PBE+D3(BJ) predicts that CdMgS2 (P3m1) (remark: doubtful: the cell isn't fully relaxed) has a ΔEf of -1.08 eV per atom.
PBEsol predicts that Co2PtNi (Pmmm) has a ΔEf of -0.03 eV per atom.
PBEsol predicts that CoPtFe2 (Pmmm, No. 47) has a ΔEf of -0.06 eV per atom.
PBEsol gives InGa2Al2Sb5 (R3m) a ΔEf of -0.09 eV per atom.
PBEsol predicts that ordered Sn0.2Ge0.8Se0.4Te0.6 (Cm, No. 8) has a ΔEf of -0.18 eV per atom.
MACE-MPA-0 (machine-learned potential) gives ZrCdN2 (R-3m, No. 166) a ΔEf of -0.71 eV per atom.
PBEsol gives Li6CTe (P-6m2, No. 187) a ΔEf of -0.11 eV per atom.
PBEsol predicts that ScVLi2O4 (P2/m, No. 10) (remark: doubtful: it includes the strain energy of another functional's geometry) has a ΔEf of -2.76 eV per atom.
PET-OMAD-S+D3(BJ) (machine-learned potential) predicts that CaSbSe3 (R-3, No. 148) has a ΔEf of -0.72 eV per atom.
PBE+U gives FeMn4Na5O10 (R-3m, No. 166) a ΔEf of -1.91 eV per atom.
MACE-MPA-0 (machine-learned potential) predicts that AlScBi2O6 (P4/mmm, No. 123) has a ΔEf of -2.16 eV per atom.
PET-OMAD-S+D3(BJ) (machine-learned potential) gives SbTaCl8 (P2, No. 3) a ΔEf of -1.22 eV per atom.
LDA predicts that CaCs2H2Cl2 (P4/mmm, No. 123) has a ΔEf of -1.42 eV per atom.
LDA predicts that Mo3SnS8 (Pmm2) (remark: doubtful: it includes the strain energy of another functional's geometry) has a ΔEf of -0.90 eV per atom.
PBEsol gives Sn2Cu3Ag3 (Pmm2, No. 25) a ΔEf of 0.03 eV per atom.
PET-MAD-S 1.6 (machine-learned potential) predicts that ReSn2WS8 (P3m1, No. 156) (remark: doubtful: it includes the strain energy of another functional's geometry) has a ΔEf of -0.33 eV per atom.
PBE gives MnRuSe4 (Cmmm, No. 65) a ΔEf of -0.19 eV per atom.
WC gives ordered Hf0.25Zr0.5Ti0.25O2 (P2, No. 3) (P2-ordered, unlike-pair fraction 25%) (remark: doubtful: it includes the strain energy of another functional's geometry) a ΔEf of -3.41 eV per atom.
PBE gives PtNi3Si4 (Pm) a ΔEf of -0.54 eV per atom.
PBE predicts that Ir2CoRuSi8 (P2/m, No. 10) (remark: doubtful: it includes the strain energy of another functional's geometry) has a ΔEf of -0.40 eV per atom.
SCAN gives Pb2ZrRuO6 (Fm-3m) (remark: doubtful: it includes the strain energy of another functional's geometry) a ΔEf of -1.93 eV per atom.
PET-OMat-S (machine-learned potential) gives Zr3HfC3N (R3m, No. 160) a ΔEf of -1.20 eV per atom.
SevenNet-0+D3(BJ) (machine-learned potential) gives LaAlO3 (I4/mcm) a ΔEf of -3.46 eV per atom. In the lab, La2Al2O6 (R-3c) shows a formation enthalpy of -3588 kJ/mol (298 K).
PBEsol predicts that MnHfB (P-62m, No. 189) has a ΔEf of -0.58 eV per atom.
PBE gives CSi3O8 (C2/m, No. 12) (remark: doubtful: it includes the strain energy of another functional's geometry) a ΔEf of -1.77 eV per atom.
r2SCAN+D3(BJ) predicts that Mg2Cd2HgSe5 (P3m1) (remark: doubtful: it includes the strain energy of another functional's geometry) has a ΔEf of -0.90 eV per atom.
PBE+D3(BJ) predicts that TaSnW2S8 (Pmm2) has a ΔEf of -0.70 eV per atom.
PET-OMat-S+D3(BJ) (machine-learned potential) predicts that InGa3Te2Se2 (P3m1) has a ΔEf of -0.38 eV per atom.
PBE gives Cu2ZnHfO4 (P-3m1) (remark: doubtful: it includes the strain energy of another functional's geometry) a ΔEf of -1.43 eV per atom.
PBEsol predicts that Fe3Ni2Rh (P3m1, No. 156) has a ΔEf of 0.04 eV per atom.
WC gives ordered Sc0.5In0.5N (R-3m, No. 166) a ΔEf of -1.13 eV per atom.
PET-OMat-S (machine-learned potential) gives TiPbLiH6 (P4_2/mmc, No. 131) a ΔEf of 0.12 eV per atom.